Calculated properties

| crystal | symmetry | method | result |
|---|---|---|---|
| hexagonal Nb4Au3 | #191 | LDA | electronic density of states near the Fermi level (within about 0.4 eV) 0.949 states/eV per atom |
| tetragonal PtAu2 | #139 | SCAN | calculated energy gap 0.00 eV |